{"compound": "gallium zinc oxide (amorphous, 1 Ga per 5 Zn)", "system": "Zn atom (bonded to 5 O; 3.81 Å from the defect) at interstitial H (charge -1; as H on metal; nearest metals Ga at 1.6 Å, Zn at 2.0 Å, Zn at 2.8 Å, Zn at 2.9 Å and Zn at 3.1 Å)", "method": "DFT (r2SCAN)", "remark": "such values missed their lab check; a learned potential made the glass; usually not the lowest form at this charge; includes a lasting rearrangement of the glass", "quadrupole coupling C_Q of ⁶⁷Zn [MHz]": 18.0, "field-gradient asymmetry η": 0.42}
{"compound": "InGaZnO4 with an amorphous structure", "system": "O atom (bonded to 1 In, 1 Ga and 1 Zn; 2.29 Å from the defect) at interstitial H (charge -1; as a hydroxyl; nearest metals Ga at 2.5 Å, Ga at 2.7 Å, In at 2.7 Å, Zn at 2.7 Å and Ga at 2.8 Å)", "method": "HSE06 on r²SCAN geometries", "remark": "such values missed their lab check; a learned potential made the glass; it may ionize in a larger cell; metals trap two of the electrons, and in HSE06 such forms are almost never as stable as charge +1; includes a lasting rearrangement of the glass", "quadrupole coupling C_Q of ¹⁷O [MHz]": 5.09}